compound  space group  theory  average Drude plasma frequency [eV]
rocksalt vanadium carbide  #225  r2SCAN, from the Fermi surface  6.31
LaZrIr  #129  r2SCAN+D4, from the Fermi surface  4.52
L12-ordered AgAu3  -  r2SCAN, from the Fermi surface  8.53
Zr3InN  #221  r2SCAN, from the Fermi surface  2.24
K3Ta2O7  #139  r2SCAN, from the Fermi surface  1.39
CaYAl4  #216  r2SCAN, from the Fermi surface  4.33
MgPd5P  P4/mmm  r2SCAN, from the Fermi surface  4.23
ZrNbCu  #129  r2SCAN, from the Fermi surface  5.09
Ta8Co  #139  r2SCAN+rVV10, from the Fermi surface  5.00
Ta2V3Ge  #194  r2SCAN, from the Fermi surface  3.14
Li3AuTl2  #156  r2SCAN, from the Fermi surface  6.14
TaV3  #225  r2SCAN, from the Fermi surface  3.76